Simulation summary

| crystal | symmetry | functional | calculated band gap E_g [eV] |
|---|---|---|---|
| NH4CrI3 | Cc, No. 9 | r²SCAN+rVV10 | 0.8 |